Calculated properties

compound & space group & system & functional & remark & result \\
\hline
amorphous InGaO_x (In/Ga = 1/2) & - & O atom (neighbours Ga at 1.84 Å (which has 4 O), Ga at 1.88 Å (5 O), In at 2.23 Å (6 O)), quenched sample #4, defects: none, rearranged to lower energy, broadening: 1 eV, energy calibration: measured ZnO peak & r2SCAN with a full core hole & not checked against measurements; a learned potential made the glass & O K-edge XANES peak height (absolute cross section, peak 1 of 4) 0.95 Mb; O K-edge absorption cross section at the 2nd of 4 peaks 1.00 Mb; absolute height of the 3rd of 4 oxygen K-edge absorption peaks 1.14 Mb; maximum cross-section of the 4th of 4 peaks in the O K-edge absorption spectrum 0.34 Mb \\
bulk SnF4 & I4/mmm & etch reaction SnF4(s) + 2 PEt3(g) → SnF4(PEt3)2(g) & r2SCAN+rVV10 & - & overall reaction energy per atom removed -0.93 eV \\
Ge(100)-(2×1), with one Br on each dimer atom & - & etch step (*Ge)GeBr3 → *GeBr + GeBr2(g) (GeBr2 leaving; once the site has reacted with 2 Br2), 1.28 nm² cell & HSE06-D3(BJ)//r2SCAN+rVV10 & r2SCAN+rVV10 missed its lab check on desorption; includes the strain of a crowded layer; may include the relief of strain in an etched pit; other bonds change too & energy required to desorb the volatile reaction product 0.66 eV \\
cubic TiN & Fm-3m & Cr substituting for Ti at the cation-centred (111) coherent twin boundary & r²SCAN & not checked against measurements & segregation energy at the site closest to the fault plane (negative = bound) 0.592 eV; change in fault energy per 1% of sites, estimated for a dilute random solid solution 8.9 mJ/m² \\
AlN(10-10) surface with every topmost Al capped by one NH2 and every topmost N by one H & - & Cl atom (bonded to Si; accepting an H bond from N; one of 2 alike) of intact adsorbed SiH2Cl2, θ = 1.08 nm⁻² & r2SCAN ΔSCF on r2SCAN+rVV10 geometries & its lab check passed, but had no case like this; partly dissociated, with a bond stretched by over 18% & Cl 2p3/2 binding energy (referenced to the vacuum level of the adsorbate-free surface, calibrated to one measured line) 201.69 eV \\
gas-phase reaction GeH3OH + H2O → GeH2(OH)2 + H2 & - & - & ωB97X-D3(BJ) & - & entropy of activation at 298 K and 1 bar (singlet pathway, from separated reactants) -149.3 J/(mol K); change in zero-point energy on going from the free reactants to the singlet transition state -1.3 kJ/mol \\
P-4m2 phase of Si3Ge with vanadium substituted for 2.08% of its silicon atoms (7.5×10²⁰ dopants per cm³) & - & chemically ordered alloy, neutral supercell dopants, site coordinated by 2 Si + 2 Ge, host r2SCAN lattice constants, mm2 site symmetry, SOC neglected & TASK on r2SCAN geometries & not checked against measurements; another form is close in energy, and other methods may prefer it & VBM energy of the doped crystal relative to the pristine VBM, after alignment at the host cores -0.168 eV; remaining spectral weight at the top of the valence band 78 %; V share of the VB edge 14 %; difference in valence band edge energy between spin channels (minority minus majority) 0.188 eV; change in CBM energy due to doping, with the host atom cores as reference 0.075 eV; fraction of spectral weight preserved at the conduction band edge 88 % \\
α-Al2O3 & - & zirconium–zirconium defect pair (Zr_Al–Zr_Al), charge -2, atom: Zr with 6 O at 2.11 to 2.27 Å and 1 Zr at 2.49 Å, part of the defect & HSE06 ΔSCF on r2SCAN geometries & such values missed their lab check, which had only other elements & Zr 3d binding energy minus that of zirconium substituting for aluminum in charge state +1 -7.22 eV \\
SiO2/GaN stack with interfaces on the polar GaN faces & - & added Ge atom (bonded to 3 N at 1.78 to 1.80 Å; 1.2 Å into the GaN from the interface at the Ga face (0001) of GaN) at a Ga dangling bond (backed by three N) with Ge in place of the Ga (charge +2; 1.2 Å into the GaN from the interface at the Ga face (0001) of GaN) in a stack & HSE06 ΔSCF & atoms' shifts narrowly missed their lab check; one small model of the interface & Ge 2p binding energy relative to gas-phase GeH4 (solid referenced to the GaN valence band maximum, gas to the vacuum level) -5.96 eV \\
reaction Al(acac)Cl2* → Al(acac)Cl* + Cl* on Al-terminated NiAl(100) & - & acac: acetylacetonate & harmonic transition-state theory on rev-vdW-DF2 & this method missed its lab check on barriers; an adsorbate has partly split & log10(k_1/s⁻¹), forward step, T = 200 °C 11.7; log10(k_1/s⁻¹), forward step, T = 300 °C 11.8; log10(k_1/s⁻¹), forward step, T = 400 °C 11.9 \\
h-BN & P6_3/mmc & carbon–magnesium defect pair (C_B–Mg_B), at the measured lattice, charge 0, C1 symmetry, local vibrational mode: the only one, mainly a stretch of N-C & RPBE & may lie within the host's longitudinal optical band & ω_harm 1583 1/cm \\
pristine (111) facet of Cu & - & ordered monolayer of the alcohol C10H5F17O (R-OH → RO* + ½ H2, R = 1H,1H,2H,2H-perfluorodecyl), molecules packed at 3.04 per nm², 1 to a cell & rev-vdW-DF2 & - & N_gauche in the tails 0 per cell; avg. no. of bonds to substrate 3 per molecule; mean bond length between adsorbate O and surface Cu 2.04 Å \\
β-Si3N4(0001) surface with 6.0 NH2/nm² and 6.0 NH/nm² & - & reaction N-SiH2(NH2)* + NH3 → N-SiH(NH2)2* + H2 (co-reactant's ligand exchange; following N-H* + SiH2(NEt2)2 → N-SiH2(NEt2)* + HNEt2 and then N-SiH2(NEt2)* + NH3 → N-SiH2(NH2)* + HNEt2; the grafted Si is bonded to one NH of the surface), calculated in a cell of 1.50 square nanometers & transition-state theory on rev-vdW-DF2//r2SCAN+rVV10 & r2SCAN+rVV10 missed its lab check on barriers & common logarithm of the rate coefficient in s⁻¹ for reaction from the adsorbed state at T = 300 °C -1.3; common logarithm of the rate coefficient in s⁻¹ for reaction from the adsorbed state at T = 400 °C 0.5 \\
reaction TiCpCl3* → Ti(cyclo[CCHCHCHCH])Cl3* + H* on Al-terminated γ-TiAl(110) precovered with 7.3 CH3 per nm² & - & 1.37 nm² of surface per periodic cell & r2SCAN+rVV10//rev-vdW-DF2 & the same calculation in rev-vdW-DF2 missed its lab check on clean surfaces' barriers; the barrier may be too high, as the path starts above the reactants' lowest state; the surface itself rearranges; counts from the reactant's rearranged layer; the top may be too high, as its layer is in a higher form than the reactant's; a lower path, on which other bonds change too, may exist; the slab's lower magnetic state isn't used & TS energy vs. gas-phase reactant 1.63 eV; transition-state energy relative to that on the clean surface, both referenced to the gas phase 1.50 eV \\
HfO2(-111) (monoclinic phase), bare surface modified by O → S exchange at 0.8 nm⁻² & - & recoil ejection of Hf from the surface, 0 K, 1.31 nm² cell, Hf kicked outward along the normal, 5 Hf-O and 1 Hf-S bonds to the surface, 1.13 Å below the topmost atom & r2SCAN molecular dynamics & not checked against measurements; it passes close to another atom & recoil energy threshold for removal of Hf as HfOS 17.3 eV \\
baddeleyite (ZrO2) & - & silicon–yttrium defect pair (Si_Zr–Y_Zr), charge 0, spin 1/2, about C1 symmetry, nucleus: Zr with 7 O at 2.05 to 2.31 Å, 2.12 Å from the atom with the most spin & HSE & a lower, rearranged state exists; the isotropic part lacks core polarization & axial hyperfine parameter b of ⁹¹Zr (defined by A∥ = a + 2b) -1.06 MHz \\
Si-O bond breaking by H3PO4(aq) in SiO2 modeled as a Si(OH)3-OSiH3 cluster & - & no further explicit solvent waters, etchant at 1 M, associative pathway & ωB97M-V/SMD//B3LYP-D4 & this method missed its lab check & electronic energy of the reactant complex relative to the isolated reactants -42.7 kJ/mol; electronic energy ΔE of transition state 1 (hydrogen transfer and Si–O bond formation) referenced to the free reactants 19.0 kJ/mol; electronic energy change on forming the intermediate adduct from the isolated reactants -4.9 kJ/mol; ΔE(TS2, Si–O cleavage) relative to separated reactants -1.4 kJ/mol; relative electronic energy of the product complex (separated reactants set to zero) -26.5 kJ/mol \\
cubic MgZn7Se8 & F-43m & iodine substitutional on selenium (I_Se), ordered alloy, 16e site, CN = 4 (Zn), mean bond 2.47 Å & DD-RSH-CAM + a hydrogenic model with r2SCAN's band mass & this method missed its lab check & (+1/0) charge transition level above the VBM 3.18 eV; (+1/0) charge transition level below the CBM 0.02 eV \\
*SiClI2 → *SiClI + *I on Mo5Si3(110) (Si-terminated) & - & - & r2SCAN+rVV10//rev-vdW-DF2 & the same calculation in rev-vdW-DF2 missed its lab check; further bonds break past the saddle & forward activation barrier from the adsorbed reactant 0.19 eV \\
dimer-reconstructed Si0.5Ge0.5(100) bearing OH on Si and H on Ge in all dimers, in an alternating left-right pattern along the row & - & surface Si atom (bonded to Si and 2 Ge, and to C of the adsorbate; 1.5 Å below the adsorbate-free surface's top heavy atom) beside reacted AlMe3 (split into C2H7AlO (with OH from the slab, with no bond to the surface) and CH3 (on Si)), θ = 0.82 nm⁻² & r2SCAN ΔSCF on r2SCAN+rVV10 geometries & its lab check passed, but had no case like this; one random arrangement of the alloy; other products may be lower & Si 2p3/2 binding energy (referenced to the vacuum level of the adsorbate-free surface, calibrated to one measured line) 103.91 eV; silicon 2p3/2 core-electron binding energy shift (ΔCEBE) from the same level in the substrate 0.27 eV; initial-state component of the Si 2p3/2 binding energy shift with respect to the substrate line 0.04 eV; screening component of the substrate-referenced silicon 2p3/2 binding-energy shift 0.23 eV \\
W(CH3)6(ads) → W(CH3)5(ads) + CH3(ads) on Si-terminated WSi2(112) (tetragonal phase) precovered with 3.2×10¹⁴ N(CH3)2 per cm² & - & 1.24 nm² of surface per periodic cell & harmonic transition-state theory on r2SCAN+rVV10//rev-vdW-DF2 & the same calculation in rev-vdW-DF2 missed its lab check on clean surfaces' barriers; may be too fast, as any rise to the separated fragments isn't counted & log10(k_1/s⁻¹), forward step, T = 200 °C 8.9; log10(k_1/s⁻¹), forward step, T = 300 °C 9.6; log10(k_1/s⁻¹), forward step, T = 400 °C 10.0; log10 of the reactive uptake coefficient at 300 °C, excluding site blocking by the layer -1.9 \\
α-cristobalite SiO2(101) with 4.9 single silanols per nm² & - & C atom (in C7H9MgO3; bonded to H, O and 2 C) of the adsorbed product of the step O-Mg(EtCp)* + O3 → O-Mg(EtCpO3)* (earlier: Mg(EtCp)2 binds at O-H and loses EtCp as EtCpH), coverage 0.61 per nm² & HSE06 ΔSCF on r2SCAN+rVV10 geometries & not checked against measurements; the product may have lower forms & core-level C 1s binding-energy shift (relative to C bonded to H, 2 C and Mg in gaseous Mg(EtCp)2, C-C 1.42 Å, C-Mg 2.32 Å) 1.68 eV \\
amorphous InZnO_x (In/Zn = 1/1) & - & O atom (neighbours Zn at 1.89 Å (which has 3 O), Zn at 1.99 Å (4 O), Zn at 2.10 Å (6 O), In at 2.19 Å (6 O); 2.65 Å from the defect) at an O vacancy (charge 0; the missing O was bonded to 1 In and 3 Zn; nearest metals In at 1.9 Å, Zn at 2.0 Å, Zn at 2.3 Å, Zn at 2.4 Å and In at 2.9 Å) & LAK on r2SCAN geometries & such values missed their lab check; a learned potential made the glass; it may ionize in a larger cell; the sign means little, as η is near 1 & ¹⁷O quadrupolar coupling constant C_Q 2.75 MHz; electric-field-gradient (EFG) asymmetry η 0.86 \\
hexagonal Ti2AlN & P6_3/mmc & V_Al–F complex, F coordinated by 3 Ti, vacancy formation energy included, F from HF releasing H2, removed Al referenced to elemental Al & PBEsol on rescaled r2SCAN geometries & not checked against measurements & energy of solution ΔE_sol (ZPE not included) 1.62 eV; solution energy with zero-point vibrational energy (ZPVE) evaluated at the r2SCAN level 1.57 eV \\